bare Cu(111), surface Cu atom (bonded to 9 Cu, and to C and Ru of the adsorbate; 0.1 Å above the adsorbate-free surface's top heavy atom; one of 2 alike) beside reacted tricarbonyl(1,3-cyclohexadiene)ruthenium (split into C8H8O2Ru (on Cu) and CO (on Cu)), coverage 1.14 per nm² by r2SCAN ΔSCF on r2SCAN+rVV10 geometries (remark: its lab check passed, but had no case like this; other products may be lower) => Cu 2p3/2 binding energy (referenced to the Fermi level, calibrated to one measured line) 932.83 eV, Cu 2p3/2 binding energy shift relative to the substrate peak 0.02 eV, initial-state contribution to the Cu 2p3/2 core-level shift relative to the substrate peak 0.02 eV, final-state (screening) contribution to the Cu 2p3/2 binding energy shift from the substrate line 0.00 eV